interstitial O near the Ge(001)/HfO2 interface, 1.1 Å into the Ge from interface 1, the upper (001) face of Ge against HfO2, bonded to 2 Ge at charge +2, bonded to 1 Ge + 1 Hf at charge -2 by HISS (remark: one site in one model; a metastable level in HSE06; includes a wider rearrangement of the stack; its rebonding leaves an atom further out short of a bond; not converged with the cell's size; its depth differs with its charge; the same calculation in HSE06 missed its lab check) => transition level above valence band of Ge (-1/-2) 0.67 eV